Computed values

the C₂Fe₅ (100) surface (C2/c, no. 15) (top layer a half layer of Fe, then Fe and C) was studied in DFT-r2SCAN, where its E_surf equals 2.10 J m-2.

Within r2SCAN+U, the Ni₃O₈Zn₂ (101̄0) surface (P6₃mc, no. 186) (top layer 2 O, then Zn₂NiO) is found to have an E_surf of 2.00 J m-2.

Within DFT-r2SCAN, the thallium nickelate (100) surface (Pnma, no. 62) (top layer 2 O, then TlO) is found to have an E_surf of 1.17 J m-2.

The (0001) surface of 3R-CaSi2 (R-3m) (ending in half a plane of Ca over Si) was studied in DFT-r2SCAN, where its E_surf equals 1.21 J m-2.